First-principles data

compound, method, remark, "through-sheet diffusion barrier from above, starting at the landing site [eV]", "E_b(bottom→top) through the sheet, referenced to the landing site [eV]"
single Al atom on freestanding 1H-MoS₂ monolayer with two adjacent S vacancies in the top S layer, r2SCAN+rVV10, not checked against measurements, 2.78, 2.32
one Ir atom on a free-standing octahedral (1T) ZrS₂ monolayer missing one S atom from its upper face, r2SCAN+rVV10, not checked against measurements, 1.45, 1.94